DFT results

Within r²SCAN+rVV10 with independent particles and HSE06's gap, LiCu4B9C12N9I5 (P1) (gap: HSE06, wavelength: 589, thickness: 500) is found to have a spread of the absorption onset energy E_onset between polarisations of 2.22 eV, an abs. coeff. (589 nm) of 4.64 per μm, a photovoltaic efficiency limit for an absorber thickness of 500 nm of 30.4 % and an independent-particle electronic dielectric constant of 6.43.
As measured, Fe3N (ε, P6322) has a shear modulus of 78 GPa and a Young's modulus of 203 GPa. Fe3N (C2221) was studied in DFT (r2SCAN), where its G-modulus equals 76 GPa and its elastic modulus (E) equals 198 GPa.